Calculated properties

ordered In0.75Ga0.25Sb in Cm, (010) slab, 9.2 Å thick film / PET-MAD-S 1.6 (machine-learned potential) / surface energy 0.47 J/m2
Fe3PtPdNi in Amm2, (010) slab, 7.4 Å thick film / GGA-PBEsol / surface energy 2.47 J/m2
matlockite (PbFCl) in P4/nmm, (100) slab, 6.1 Å thick film / PET-MAD-S 1.6 (machine-learned potential) / surface energy 0.42 J/m2
fluorite CdF2 in Fm-3m, (110) surface, 3.8 Å film / DFT-LDA (remark: doubtful: it includes the strain energy of another functional's geometry) / surface energy 0.71 J/m2
ordered Al0.4Ga0.6P in I-4m2, (100) slab, 3.9 Å thick film / PET-OMat-S+D3(BJ) (machine-learned potential) / surface energy 0.88 J/m2
CoMn in R-3m, (10-10) slab, 4.9 Å thick film / GGA-PBE (remark: doubtful: it includes the strain energy of another functional's geometry) / surface energy 3.17 J/m2
PdAuSn8 in C222, (010) slab, 11.5 Å thick film / r²SCAN (remark: doubtful: it includes the strain energy of another functional's geometry) / surface energy 0.41 J/m2
ordered InP0.6As0.2Sb0.2 in R3m, (11-20) slab, 4.3 Å thick film / GGA-PBE / surface energy 0.36 J/m2
BaBiO2Br in I4mm, (100) slab, 6.1 Å thick film / GGA-PBE (remark: doubtful: it includes the strain energy of another functional's geometry) / surface energy 0.67 J/m2
Sr3P4 in Fdd2, (010) slab, 4.3 Å thick film / r²SCAN / surface energy 0.61 J/m2
FeCoB in Fmmm, (110) slab, 5.4 Å thick film / GGA-PBE / surface energy 2.59 J/m2
ordered Ga0.5Al0.5P0.5Sb0.5 in R3m, (11-20) slab, 8.2 Å thick film / PET-MAD-S 1.6 (machine-learned potential) / surface energy 0.65 J/m2
ordered MgSn0.5Si0.5N2 in I-4, (100) slab, 4.7 Å thick film / GGA-PBEsol / surface energy 1.61 J/m2
RuCoNiSi6 in Imm2, (100) surface, 3.8 Å film / GGA-PBE / surface energy 1.38 J/m2
antifluorite Mg2Ge in Fm-3m, (111) surface, 11.0 Å film / r²SCAN / surface energy 0.66 J/m2
nickel, (001) slab, 6.9 Å thick film / MEAM (force field) / surface energy 1.94 J/m2; vs measured: Ni (Fm-3m): mean surface energy = 1.9 J/m² (solid-vapour, near melting point)
Al3N2As in P3m1, (11-20) surface, 6.5 Å film / PET-OMAD-S (machine-learned potential) / surface energy 0.63 J/m2
Sb4Se3Te3 in C2/m, (010) surface, 4.2 Å film / revPBE (remark: doubtful: it includes the strain energy of another functional's geometry) / surface energy 0.02 J/m2
carborundum in P63/mmc, (10-10) slab, 5.0 Å thick film / GGA-PBE / surface energy 2.58 J/m2; vs measured: SiC (phase not stated): mean surface energy = 2.8 J/m² (ceramic)
AgCuAl in P3m1, (11-20) slab, 5.6 Å thick film / GGA-PBEsol / surface energy 1.24 J/m2
bismuth oxyselenide in I4/mmm, (101) slab, 3.7 Å thick film / GGA-PBE / surface energy 0.39 J/m2
Ruddlesden-Popper Ba2ZrO4 in I4/mmm, (001) surface, 20.2 Å film / vdW-DF-cx (remark: doubtful: it includes the strain energy of another functional's geometry) / surface energy 0.78 J/m2
TiGe in P63/mmc, (0001) slab, 15.2 Å thick film / PET-OMat-S (machine-learned potential) / surface energy 1.15 J/m2
VTaO4 in Cmmm, (100) surface, 9.9 Å film / GGA-PBE / surface energy 1.01 J/m2